Computed values

crystal & space group & system & theory & remark & result \\
\hline
decomposition of adsorbed SiCl$_{2}$OC(CH$_{3}$)(CHC(CH$_{3}$)(O)) to adsorbed acetylacetonate and adsorbed SiCl$_{2}$ on the silicon-terminated (011) face of RhSi in the MnP structure (indexed with b < a < c) & - & acac: acetylacetonate & harmonic transition-state theory on rev-vdW-DF2 & this method missed its lab check on barriers; the saddle has no imaginary mode on a rigid slab & lg(k$_{fwd}$/s⁻¹) at 200 °C 3.9; lg(k$_{fwd}$/s⁻¹) at 300 °C 5.8; lg(k$_{fwd}$/s⁻¹) at 400 °C 7.1; log₁₀(k_−1/s⁻¹), reverse step, per site with θ = 1 for each reacting adsorbate, T = 300 °C 8.6 \\
Sr$_{2}$Rh$_{5}$B$_{4}$ (strontium rhodium boride) & Fmmm & crystal structure from r²SCAN, cell edges a, b, c in order of increasing length & LAK + Boltzmann transport with a constant mean free path & the same calculation in r2SCAN missed its lab check & apparent carrier concentration from the magnitude of the mean Hall coefficient at 295 K 1.30 ×10²² cm⁻³; 295 K Hall mobility per nm of MFP 2.44 cm² V⁻¹ s⁻¹ \\
ordered Hf$_{0.5}$Zr$_{0.5}$O$_{2}$ & P-1 & Y incorporated on the Zr sublattice, chemically ordered alloy & r2SCAN with HSE06 band edges + a polaron self-interaction correction & a charge may not be stable; this method missed its lab check on levels & zero-phonon transition energy for electron capture by the q = 0 defect 4.59 eV; Franck–Condon shift for electron capture at charge 0 1.07 eV; average phonon energy for electron capture in charge state 0 50 meV; Huang–Rhys factor (lower bound) for electron capture in the 0 charge state 21.5; classical CC-diagram barrier to nonradiative electron trapping by a defect of charge 0 2.89 eV; full width at half maximum of the emission band at room temperature for electron capture at charge 0 0.63 eV \\
the gas-phase protolysis Ir(EtCp)(cod) + HCOOH → Ir(HCOO)(cod) + EtCpH & - & EtCpH: 1-ethylcyclopentadiene, cod: 1,5-cyclooctadiene & ωB97X-D3(BJ) & - & Δ$_{r}$S(298 K, 1 bar) 20.4 J/(mol K); change in zero-point energy on reaction -2.9 kJ/mol \\
Y$_{2}$RhSi$_{3}$ (yttrium rhodium silicide) & P6$_{3}$/mmc & r2SCAN-relaxed structure & GGA-PBEsol & - & ballistic conductance per unit area across the (0001) plane 0.255 ×10¹⁵ S/m²; ballistic conductance per unit area across the (10-10) plane 0.232 ×10¹⁵ S/m²; ballistic conductance per unit area across the (11-20) plane 0.230 ×10¹⁵ S/m²; ballistic conductance per unit area across the (10-11) plane 0.250 ×10¹⁵ S/m² \\
dissociative electron capture by gaseous AsOCl to give AsO⁻ and atomic chlorine & - & - & r2SCAN-D4//ωB97X-D3(BJ) & not checked against measurements & thermochemical threshold E$_{th}$(0 K) 2.07 eV \\
β-Si$_{3}$N$_{4}$(0001) with surface group densities of 6.0 nm⁻² (OH) and 6.0 nm⁻² (NH) & - & reaction Mo(cht)(CO)3 → Mo(cht)(CO)2* + CO (Mo(cht)(CO)3 = tricarbonyl(cycloheptatriene)molybdenum), in-plane cell area 1.50 nm², pressure of the gas 10 Pa & transition-state theory on ωB97M-V//r2SCAN+rVV10 & not checked against measurements; the slab has a lower form & k$_{B}$ T² d ln k$_{des}$/dT for the gaseous product at 250 °C 0.11 eV; log10 of the first-order rate constant for desorption of the gaseous product in s⁻¹ at 250 °C 12.5 \\
Ta(N(CH3)2)5 adsorbed on Al-terminated Al3Ta(110) & - & - & rev-vdW-DF2 & this method missed its lab check on binding energies & ΔG of adsorption at 200 °C and a pressure of 10 Pa, harmonic adsorbate model 0.57 eV; ΔG of adsorption at 300 °C and a pressure of 10 Pa, harmonic adsorbate model 0.87 eV; ΔG of adsorption at 400 °C and a pressure of 10 Pa, harmonic adsorbate model 1.16 eV \\
diamond cubic Si & Fd-3m & C on Si's site next to interstitial H, charge +1, C3v symmetry, local vibrational mode: the highest of 4, mainly a stretch of C-H & HSE06 at r2SCAN's lattice & - & harmonic vibrational frequency (64-site supercell) 2808 cm⁻¹ \\
a-InGaZnO$_{4}$ cooled at a rate of 3 × 10¹² K/s & - & O atom (bonded to 1 In and 2 Ga; to 1 In, 2 Ga and 1 Zn without the defect; 3.01 Å from the defect) at an O vacancy (charge 0; the missing O was bonded to 1 In, 1 Ga and 2 Zn; nearest metals In at 1.5 Å, Ga at 1.8 Å, Zn at 2.2 Å, Zn at 2.7 Å and Ga at 3.5 Å) & r²SCAN & not checked against measurements; a learned potential made the glass; includes a lasting rearrangement of the glass; with the core hole its sign may differ & O 1s XPS binding energy shift (initial-state approximation) referenced to the mean of all O sites in the defect-free film 0.29 eV; initial-state O 1s core-level binding energy shift relative to the same atom in the defect-free structure -0.07 eV \\
reaction ZnCl$_{2}$(g) + SiHCl$_{3}$(g) → Zn(SiCl$_{3}$)Cl(g) + HCl(g) & - & - & PW6B95-D3(BJ)//ωB97X-D3(BJ) & not checked against measurements & activation enthalpy at 298 K relative to the separated reactants on the singlet surface 175.4 kJ/mol \\
HfF$_{4}$ (100) with one HfF$_{4}$ unit added & - & reaction Hf* + TMEDA(g) → Hf(TMEDA)* (TMEDA = tetramethylethylenediamine) at the added Hf atom (originally bonded to 6 F), 1.52 nm² surface cell & RPBE//r2SCAN+rVV10 & not checked against measurements & ligand-uptake reaction energy -0.51 eV \\
amorphous Al2O3 with 7.2 OH per nm² & - & reaction [C2H3O2]* + MoOF4 → F* + [C2H3O2]MoOF3* at a full inhibitor layer of acetic acid (bound by AcOH + OH* → C2H3O2* + H2O; 5.4 per nm²), less one molecule per cell,, 1.11 nm² cell & r2SCAN+rVV10 & an unconfirmed saddle; one patch of a glass that a learned potential made; the reference layer relaxed to a lower form; the slab has a lower form & d(Mo–O) of the reacting pair at the TS 2.55 Å; d(F–Al) of the reacting pair at the TS 2.63 Å; d(Mo–F) of the reacting pair at the TS 1.87 Å; d(O–Al) of the reacting pair at the TS 1.99 Å \\
SiPh(OMe)3 adsorbed on α-cristobalite SiO2(101) with 4.9 single silanols per nm² & - & coverage 0.61 × 10¹⁴ cm⁻², molecular state & r2SCAN+rVV10 & - & deformation energy of the surface 0.31 eV; adsorbate strain energy (distortion/interaction analysis) 0.17 eV; interaction energy between the deformed adsorbate and the deformed surface -1.60 eV; nonlocal dispersion contribution to the adsorption energy -0.41 eV \\
amorphous SiBCN (hydrogen content 8 at.%, cell composition Si$_{28}$B$_{24}$N$_{54}$C$_{8}$H$_{10}$) & - & one HF molecule, at the minimum-energy site of one simulation cell, centre 2.56 Å from the closest atom of the guest-free glass, closest contact H···N = 1.70 Å & rev-vdW-DF2 on r2SCAN+rVV10 geometries & not checked against measurements; the glass is a bond-switching model; for the intact gas, which may also react with the glass & ΔE$_{sol}$ (free gas → dissolved state, negative if exothermic) -0.72 eV \\
gas-phase dissociative ionization e⁻ + ZnMe(StBu) → ZnMe + StBu⁺ (rearranged) + 2 e⁻ & - & - & r2SCAN-D4//ωB97X-D3(BJ) & not checked against measurements & thermochemical threshold E$_{th}$(0 K) 9.65 eV \\
the (30-31)[1-210] symmetric tilt grain boundary in AlB2-type TiB2 & - & - & r²SCAN & not checked against measurements & interfacial energy of the grain boundary 2.889 J m-2; excess volume divided by interface area, δV 0.11 Å \\
reaction CpH* → (Cp)* + H* on Si-terminated ZrSi2(021) (axes c < a < b) & - & - & rev-vdW-DF2 & not checked against measurements & ΔE$_{r}$ (each adsorbed species calculated separately) -0.04 eV \\
HCO(ads) → CO(ads) + H(ads) on tetragonal MoSi$_{2}$(110) (Mo/Si termination) & - & - & r2SCAN+rVV10//rev-vdW-DF2 & not checked against measurements & ΔE$_{r}$ (each adsorbed species calculated separately) -0.02 eV \\
4H-SiC & P63mc & F on C's site, 4H polytype, hexagonal (h) C site, charge +3 & r2SCAN + T-matrix & not checked against measurements; the defect's scattering is probably a little low; a weak resonance can come from the cell's size; rough, as a distortion around the defect is nearly unstable & ν$_{res}$ for phonon scattering 3.5 THz \\
reaction Co(CH3CH(CH2)CH3)Cl* + H* → CoCl* + CH3CH(CH3)CH3* on Al/Co-terminated CoAl(110) & - & - & r2SCAN+rVV10//rev-vdW-DF2 & this method puts whole depositions too far uphill; the energy of spin polarization is rev-vdW-DF2's; the program warned about an electronic state; the slab's lower magnetic state isn't used & ΔE$_{r}$ (each adsorbed species calculated separately) 0.15 eV \\
a (100) superlattice of rutile TiO2 and HfO2 & - & 1 and 1 cation planes in turn, stress-free, space group Cmm2, the ideal rutile cell's axes, single domain at 0 K and fixed strain & r2SCAN+rVV10 with PBEsol's Born charges and ε∞ & this method missed its lab check; the cell is polar, so this may be a frozen ferroelectric's response; undoped rutile TiO2 comes out much too soft & ε$_{r}$ (E ⊥ layers, between ±1 MV/cm) 36.2; electric-field-induced polarisation along the stacking direction at 1 MV/cm 3.12 μC/cm²; out-of-plane ESD at 1 MV/cm 1.56 J/cm³ \\
thermal ALD cycle Ir(CH$_{2}$CHCH$_{2}$)(CO)$_{3}$ / purge / N$_{2}$H$_{4}$ / purge for Ir on Ir(211) & - & doses: 10 Pa for 2 s then 100 Pa for 10 s, with 5 s purges & a mean-field microkinetic model on RPBE//rev-vdW-DF2 (worse than guessing on published processes) & this model missed its lab check; every site acts as a step edge in the model; the precursor already loosens a ligand as it lands; the model has no sink for the precursor's carbon, so any that stays limits growth; no growth of Ir, with solid C favoured; that may be false, as this functional puts deposition too far uphill; a gap in growth may be false, as a full layer can jam in the model & net number of Ir atoms deposited per unit area per cycle at 200 °C 0.13 atoms/nm² \\
an O vacancy with added Cl near the interface of amorphous HfO2 on amorphous In2O3 & - & 0.0 Å into the amorphous HfO2 from interface 1 & r²SCAN & one site in one model; a lower structure may be missing; not checked against measurements & passivation reaction energy at the midgap Fermi level of amorphous In$_{2}$O$_{3}$, chemical potential set by Cl$_{2}$ molecules (negative if exothermic) -0.20 eV; defect passivation energy using HCl precursor, 1/2 H$_{2}$ released, mid-gap Fermi level of amorphous In$_{2}$O$_{3}$ (negative = energy released) 0.77 eV \\
zincite (ZnO) & - & P incorporated on the O sublattice, defect charge 0, electron spin 1/2, point symmetry ~C1 & PBEsol on HSE06 geometries & - & total oxygen spin population 0.33 electrons; total phosphorus spin population 0.45 electrons; total zinc spin population 0.22 electrons \\
SiH$_{3}$ on acac-precovered Rh(111) (1.9 acac/nm²) & - & 1.57 nm² cell, acac: acetylacetonate & r2SCAN+rVV10//rev-vdW-DF2 & the same calculation in rev-vdW-DF2 missed its lab check on clean surfaces; an adsorbed state may be short-lived; the slab's lower magnetic state isn't used & formation energy referenced to gas-phase SiH$_{4}$ and H$_{2}$ -2.31 eV \\
one Ta atom on free-standing pristine monolayer 1H-MoSe2 & - & - & r2SCAN+rVV10 & not checked against measurements; the top is a crossing of two electronic states; the highest hop lies on one face, not in the crossing; a lower state that displaces an atom of the sheet isn't counted & through-plane migration barrier across the sheet from the deepest site 2.12 eV \\
pristine W(110) & - & reaction Ru(tmm)(CO)3 → Ru(tmm)(CO)2* + CO* (Ru(tmm)(CO)3 = tricarbonyl(trimethylenemethane)ruthenium) at a full inhibitor layer of (dimethylamino)trimethylsilane (bound by SiMe3(NMe2) → SiC5H14N* + ½ H2; 2.0 per nm²), in-plane cell area 1.48 nm², pressure of the gas 10 Pa & transition-state theory on optB88-vdW//r2SCAN+rVV10 & not checked against measurements; from a constrained structure, not a true saddle; the inhibitors move aside, over an unknown barrier; the rate leaves out the wait in a deeper state, so may be far too fast; the top may be a constrained point on the way into the layer; with estimated vibrations & log10 of the net rate per site in s⁻¹ at 150 °C, ignoring competing reactions -17.4; log10 of the net rate per site in s⁻¹ at 250 °C, ignoring competing reactions -14.4; log10 of the net rate per site in s⁻¹ at 350 °C, ignoring competing reactions -12.3 \\
a-HfO$_{2}$ with a surface OH coverage of 6.7 per nm² & - & reaction Hf(NEtMe)4 → HfC12H32N4(H)* (in which the surface's O-H bond parts, with what it took from the surface in brackets; Hf(NEtMe)4 = tetrakis(ethylmethylamido)hafnium) at a full inhibitor layer of acetic acid (bound by AcOH + OH* → C2H3O2* + H2O; 6.7 per nm²), less one molecule per cell,, in-plane cell area 1.19 nm², pressure of the gas 10 Pa & transition-state theory on rev-vdW-DF2//r2SCAN+rVV10 & not checked against measurements; crowded by its periodic images; one patch of a glass that a learned potential made; with estimated vibrations & E$_{a}$(from adsorbed state, 250 °C) in the Arrhenius rate law 0.92 eV; log10[k(250 °C)/s⁻¹] for the adsorbed precursor state reacting 4.2; log10 of the gross forward rate per site in s⁻¹ at 250 °C, not corrected for the reverse reaction -9.6 \\
aqueous conversion of [Cu(C2H7NO)2(H2O)2]²⁺ (octahedral, doublet, ligand bound by 2 alcohol OH and 2 amine N, protonated at coordinated alcohol O ×2) to [Cu(C2H7NO)2(H2O)]²⁺ (square pyramidal, doublet, ligand bound by 2 alcohol OH and 2 amine N, protonated at coordinated alcohol O ×2) & - & balanced by liquid water; ligand, in any protonation state: ethanolamine & ωB97M-V/SMD//B3LYP-D4 with no outer waters & not checked against measurements & change in standard Gibbs free energy at 25 °C 2.0 kJ/mol \\
reaction Al(Cp)* → Al* + (Cp)* on Al/Ni-terminated NiAl(110) & - & - & RPBE//rev-vdW-DF2 & - & forward activation barrier from the adsorbed reactant 2.25 eV; transition-state energy relative to the gas-phase reactant 0.54 eV \\
a 3-atom Mo cluster on bare Si0.5Ge0.5(100), with buckled dimers (p(2×2)) & - & lowest flat-lying form & r2SCAN+rVV10 & an atom lies within the surface; the flat form isn't level & minimum Mo–Mo distance within the cluster 2.34 Å; nearest-neighbour distance to surface Si 2.50 Å; cluster net charge from Bader analysis 1.17 e; m$_{s}$ of the cluster (Hirshfeld, net) 0.0 μB; cluster adhesion energy referenced to the unrelaxed gas-phase cluster in its supported shape (positive means bound) 9.37 eV \\